First-principles data

Calculations on a (11-20)-oriented surface of CuSiAsS (R3m, rhombohedral) (9.4 Å thick) with hybrid DFT (HSE06) yield a calculated direct gap E_g,dir of 1.247 eV.

With TM, we obtain for a (110)-oriented surface of HfAu5 (C2/m, monoclinic) (14.4 Å thick) a WF of 4.98 eV.

Calculations on a sheet of Hf4ZrS4Se6 (Cm) (1 layer) with DFT (LDA) yield a calculated energy band gap of 0.60 eV.

Calculations on the (010) surface of K2PtSb2 (Cmcm) (14.5 Å film) with DFT-PBEsol yield a CBM depth below vacuum of 2.26 eV.

With HISS, we obtain for substitutional copper on the nickel site (CuNi) in η-Ti4Ni2O (1 in every 8 substituted) a net spin magnetisation per cell of 13.82 μB and a largest atomic spin magnetic moment of 0.677 μB.

With PET-MAD-S 1.6 (machine-learned potential), we obtain for the (010) surface of La3Al3Si (Imm2) (4.4 Å film) a surface formation energy of 1.16 J/m^2.

With hybrid DFT (HSE06), we obtain for LaYPd2 (P4/mmm, tetragonal) a density of states within about 0.4 eV of the Fermi energy of 0.627 states/eV per atom.

Calculations on the neutral oxygen vacancy (VO) (site 3 of 4) in Na4CoO4 (P-1, triclinic) (cell size N_atoms = 36) with r²SCAN+rVV10 (remark: not the ground state) yield a net spin magnetisation per cell of 18 μB and a largest atomic spin magnetic moment of 3.006 μB.